At the DFT-r2SCAN level, AgNi2AlTe4 (I-42m) shows a crystal density of 5.984 g/cc, an average nearest-neighbor distance of 2.533 angstrom, an a-axis lattice constant of 6.002 angstrom, a c of 11.75 angstrom and an average of the 4 shortest interatomic distances from the Ni site of 2.480 angstrom.
At the DFT (LDA) level, Ni7Zn (Fm-3m) shows a density of states within about 0.2 eV of the Fermi energy of 1.312 states/eV per atom, a spin polarization P close to the Fermi level of -59.30 % and a maximum local spin moment of 0.463 μB.
At the MN12-L level, tetragonal Ti2Ag (I4/mmm) (-0.75% strain applied along the [100] axis) shows a density of states within about 0.2 eV of the Fermi energy of 0.631 states/eV per atom and an average v_F of 3.553 10⁵ m/s.
At the SCAN level, tetragonal K2SnH5F (I4mm) shows a CBM effective mass of 0.49 m_0.
According to DFT (LDA), hexagonal ZrScZn4 (P6_3mc) (at the lattice parameters of ScAgZn4) has a density of states within about 0.4 eV of the Fermi energy of 0.971 states/eV per atom.
At the Stillinger-Weber (force field) level, rhombohedral Cd5Hg2Te7 (R3m) shows a mean atomic volume of 33.9 A^3/atom.
At the DFT-r2SCAN level, SrPt2O6 (P-31m) shows a density of states within about 0.2 eV of the Fermi energy of 0.999 states/eV per atom, a Hill shear modulus of 36.58 GPa, a Hill Young's modulus E_H of 97.86 GPa, a second-order elastic constant C11 of 204.3 GPa, a second-order elastic constant C12 of 124.6 GPa and a second-order elastic constant C13 of 64.22 GPa.
At the SevenNet-0 (machine-learned potential) level, Mg2Ge2P3As (Pm) shows a formation energy from the elements of -0.27 eV per atom.
At the DFT-r2SCAN level, tetragonal Cu9ZnGa2 (P4/mmm) shows a reflectivity at 589 nm of 68.04 %, an optical constant n at 589 nm of 1.264, an absorption index k at 589 nm of 3.270, an optical constant n at 193 nm of 1.169 and an absorption index k at 193 nm of 1.835.
According to DFT-PBEsol, rhombohedral Ba2Pd6SiAs (R-3m) has a bulk modulus B of 100 GPa.
According to AM05, cubic Zr3InN (Pm-3m) (-3% strain applied along the [001] axis) has a mean atomic volume of 17.9 A^3/atom.
According to PET-OMat-S (machine-learned potential), VWFe4 (F-43m) has a formation energy from the elements of -0.02 eV per atom.
According to DFT-HSE06, trigonal B6P3AsSb2 (P3m1) has a calculated band gap of 0.84 eV.
According to Stillinger-Weber (force field), rhombohedral ordered Cd0.4Zn0.6S0.2Se0.8 (R3m) has a Hill shear modulus of 32.46 GPa, a Hill Young's modulus E_H of 83.31 GPa, a second-order elastic constant C11 of 115.9 GPa, a second-order elastic constant C12 of 43.49 GPa, a second-order elastic constant C13 of 37.78 GPa and a second-order elastic constant C33 of 107.8 GPa.
At the PET-OMat-S (machine-learned potential) level, orthorhombic ordered Hg0.2Zn0.8S0.6Se0.4 (Imm2) shows a formation energy from the elements of -0.63 eV per atom.
According to SevenNet-0 (machine-learned potential), RbCuInF6 (P-31m) has a mean atomic volume of 18.9 A^3/atom.
At the AM05 level, tetragonal CoNi2Ga (P4/mmm) shows a net magnetization of 0.44 Bohr magnetons per atom.
At the MS2 level, Y2RuCo3 (R-3m) shows a density of states within about 0.2 eV of the Fermi energy of 0.672 states/eV per atom, a spin polarization P close to the Fermi level of 3.37 % and a maximum local spin moment of 1.364 μB.
At the SevenNet-0 (machine-learned potential) level, LaGaB2O6 (R-3) shows a formation energy from the elements of -2.66 eV per atom.
According to MACE-MPA-0 (machine-learned potential), monoclinic ordered Al2Te1.5Se1.5 (Cm) has a formation energy from the elements of -0.69 eV per atom.
At the WC level, pseudocubic Si3P4 (P-43m) shows a calculated lowest direct bandgap of 0.388 eV.
According to MACE-MPA-0 (machine-learned potential), tetragonal Ti3Mn2Pd (P4/mmm) has a second-order elastic constant C44 of 54.42 GPa, a ν_H of 0.326, an aggregate compressional wave velocity V_P of 5.776 km/s, a polycrystalline transverse sound velocity of 2.933 km/s and an elastic Debye temperature θ_D of 406.9 K.
According to DFT-PBEsol, orthorhombic Y2Ga3 (Cmcm) has a mean atomic volume of 21.5 A^3/atom.
At the DFT-HSE06 level, orthorhombic iron distannide (Fddd) shows a net magnetization of 0.85 Bohr magnetons per atom.
According to DFT-HSE06, tetragonal indium mononitride (P4_2/mnm) (-0.5% (001) biaxial strain) has a calculated band gap of 0.87 eV. Experimentally, unstrained InN (phase not stated) has a band gap of 0.7 eV (typical value).
According to HSEsol, orthorhombic VPt3 (Pmmn) (at the lattice parameters of NbPt3) has a density of states within about 0.2 eV of the Fermi energy of 0.473 states/eV per atom.
At the DFT-HSE06 level, MgCd2Zn2O5 (P1) (Cm order) shows a crystal density of 5.631 g/cc and an average nearest-neighbor distance of 2.019 angstrom.
According to DFT-r2SCAN, tetragonal CSi7 (P-4m2) (+1.5% strain applied along the [110] axis) has an a-axis lattice constant of 3.670 angstrom, a c of 10.39 angstrom, a crystal density of 2.477 g/cc, an average nearest-neighbor distance of 2.223 angstrom, a shortest C nearest-neighbour distance of 2.083 angstrom and a first-shell C bond distance (max.) of 2.083 angstrom.
According to BEEF-vdW, rhombohedral In3Te4 (R-3m) ([11-20], [0001] shear strain component = +4.5%) has a density of states within about 0.2 eV of the Fermi energy of 0.212 states/eV per atom.
At the DFT (LDA) level, orthorhombic PdSiS (Pca2_1) shows a calculated band gap of 0.46 eV.
According to DFT-HSE06, tetragonal Zn7CuO8 (P4/mmm) (+1% (110) biaxial strain) has a net magnetization of 0.06 Bohr magnetons per atom.
According to LDA+U, trigonal Sr3Fe3Si2SbO14 (P321) (moments aligned ↑↑↓) has a net magnetization of 0.22 Bohr magnetons per atom.